DFT results

With MACE-MPA-0 (machine-learned potential), we obtain for MgSc2Si2 (space group P4/mbm, no. 127) an energy of formation of -0.67 eV per atom.
Calculations on NSTa (space group C2/m, no. 12) with HSE06 hybrid DFT yield an energy of formation of -0.88 eV per atom.
Calculations on Pd3CuAg2O6 (space group P2/m) with HSE06 hybrid DFT yield an energy of formation of -0.31 eV per atom.
Calculations on Ta2TiW3 (space group Cmmm, no. 65) with r2SCAN meta-GGA yield an energy of formation of -0.03 eV per atom.
Calculations on ordered H2Mg0.5Cd0.5O2 (space group P1, no. 1) with r²SCAN+D3(BJ)-ATM yield an energy of formation of -1.52 eV per atom.
With r²SCAN+SOC, we obtain for Sc3HfZn4 (space group P4/mmm) an energy of formation of -0.37 eV per atom.
Calculations on LaRh2B2C (space group I4/mmm) with DFT (PBEsol) yield an energy of formation of -0.61 eV per atom.
Calculations on AgCuGa2S2Te2 (space group C2, no. 5) with PET-MAD-S 1.6+D3(BJ) (machine-learned potential) yield an energy of formation of -0.48 eV per atom.